First-principles data

Calculations on TaNbCN (C2/m, #12) with r²SCAN yield an E_f of -0.97 eV atom⁻¹.

With MACE-MPA-0 (machine-learned potential), we obtain for FeNiAs (P-62m) (remark: not the ground state) an E_f of -0.13 eV atom⁻¹.

Calculations on dihafnium silicide (I4/mcm, #140) with r²SCAN yield an E_f of -0.79 eV atom⁻¹. In experiments on Hf2Si (I4/mcm), the formation enthalpy is -0.65 eV/atom (298 K).

Calculations on Cu2YMnSe4 (I-42m, #121) with AM05 (remark: doubtful: it includes the strain energy of another functional's geometry) yield an E_f of -0.59 eV atom⁻¹.

With AM05, we obtain for MnPt3 (P6_3/mmc, #194) (remark: doubtful: it includes the strain energy of another functional's geometry) an E_f of -0.24 eV atom⁻¹.

Calculations on C10H4N4S4 (P21/c) with HSE06+D3(BJ) (remark: doubtful: it includes the strain energy of another functional's geometry) yield an E_f of 0.11 eV atom⁻¹.

With AM05, we obtain for Co3NiCu2 (Amm2) (remark: doubtful: it includes the strain energy of another functional's geometry) an E_f of 0.13 eV atom⁻¹.

With MACE-MPA-0 (machine-learned potential), we obtain for CsLuCdSe3 (Cmcm, #63) an E_f of -1.35 eV atom⁻¹.

Calculations on FrAg3S2 (P-3m1) with r²SCAN yield an E_f of -0.53 eV atom⁻¹.

Calculations on InGa3Al4Sb8 (R3m) with GGA-PBEsol yield an E_f of -0.10 eV atom⁻¹.

Calculations on Co2PtPdSi2 (P-4m2, #115) with r²SCAN yield an E_f of -0.41 eV atom⁻¹.

With vdW-DF, we obtain for BaPtP6 (C2/m, #12) an E_f of -0.53 eV atom⁻¹.